We ran optB88-vdW on a P-on-C substitution (site 3 of 3) in monoclinic Hf6C5 (C2/m, monoclinic) (site fraction 1/15) and found that its density of states within about 0.4 eV of the Fermi level is 0.253 states/eV per atom.

We ran PBEsol on GaAl2AsSb2 (Imm2) and found that its lowest optical phonon at the zone centre (negative if imaginary) is 60.74 cm⁻¹.

We ran PET-OMat-S (machine-learned potential) on Ta2NbC3 (Immm) and found that its lowest optical phonon at the zone centre (negative if imaginary) is 106.4 cm⁻¹.

We ran PBE on a (110) slab of anatase (TiO2) (film thickness 6.7 Å) and found that its ionization potential is 6.5 eV. In the lab, TiO2 (anatase, I41/amd) shows an ionisation energy of 7.3 eV (valence band maximum relative to vacuum).

When the (001) surface of alpha-cristobalite GeO2 (P41212) (7.3 Å film) is calculated with PBE, the surface energy is 1.4 J/m2.

We ran LDA on the (110) surface of Ni2MnIn (Fm-3m) (4.3 Å film) and found that its work function is 4.6 eV.

We ran PBE on Cd2HfTiO6 (R3) and found that its energy of mixing from CdHfO3 and CdTiO3 in the R3c structure is 11.87 meV/atom.

We ran PW91 on a tetragonal NiRuSi4(101) slab (P4/mmm, tetragonal) (film thickness 12.8 Å) (remark: doubtful: it includes the strain energy of another functional's geometry) and found that its surface energy is 1.0 J/m2.

We ran PBE+D3(BJ) on P substituting for S in Hf2SSeTe2 (P3m1) (1 in 4) and found that its substitution energy is 1.8 eV.

When a hexagonal SnCu3(0001) slab (P63/mmc, hexagonal) (film thickness 8.4 Å) is calculated with PET-MAD-S 1.6 (machine-learned potential), the surface energy is 1.1 J/m2.

We ran PBEsol on a neutral Nb vacancy (site 2 of 2) in TaNb3P4 (C2) (32-atom cell) and found that its mean outward shift of the defect site's first shell of neighbours is -0.042 Å and its largest shift of a host atom is 0.077 Å.

When a two-dimensional structure of monoclinic MoW2S3Se3 (Cm, monoclinic) (thickness of 2 layers) is calculated with rev-vdW-DF2, the calculated band gap is 1.2 eV.

We ran PBEsol on an Y-on-Nb substitution in trigonal NbSi3C4 (P3m1, trigonal) (site fraction 1/4) and found that its density of states within about 0.4 eV of the Fermi level is 0.205 states/eV per atom.

When a sheet of Hf3Se5S is calculated with revPBE (remark: doubtful: it includes the strain energy of another functional's geometry), the energy of mixing from HfSe2 and HfS2 as such sheets is 0.048 meV/atom.

We ran PBEsol on Ta2W4CN5 (Cm) and found that its formation energy is -0.6 eV/atom.

We ran LDA on a tetragonal AlZrC2(110) slab (P4/mmm, tetragonal) (film thickness 11.4 Å) and found that its work function is 4.4 eV.

When orthorhombic SnCuInAg (Pmn21, orthorhombic) is calculated with SevenNet-l3i5 (machine-learned potential), the bulk modulus is 59 GPa.

We ran PBE on an orthorhombic Ba3P4(010) slab (Fdd2, orthorhombic) (film thickness 13.8 Å) and found that its calculated smallest direct gap is 0.512 eV.

When a bcc Fe(001) slab (film thickness 15.6 Å) is calculated with PBE, the magnetic moment is 2.4 μB/atom.

We ran PBEsol on triclinic ZrHf3S8 (P1, triclinic) and found that its volume is 19 Å³/atom.

We ran optB88-vdW on a neutral W vacancy in hexagonal WNbS4 (P-6m2, hexagonal) (24-atom supercell, elemental reference states) (remark: doubtful: it includes the strain energy of another functional's geometry) and found that its formation energy is 5.9 eV.

We ran PBE0@PBE on the (10-10) surface of layered hexagonal AlN (P63/mmc) (17.2 Å film) and found that its ionization potential is 5.7 eV. In the lab, AlN (P63mc) shows an ionisation energy of 9.5 eV (air-exposed epitaxial film, unchanged after sputter and anneal, synchrotron ARUPS).

We ran SevenNet-0 (machine-learned potential) on Hf4Zr6AlVN12 (C2) and found that its bulk modulus is 258 GPa.

We ran HSE06 on an orthorhombic SnGeN2(010) slab (Ima2, orthorhombic) (film thickness 7.8 Å) and found that its calculated smallest direct gap is 2.555 eV.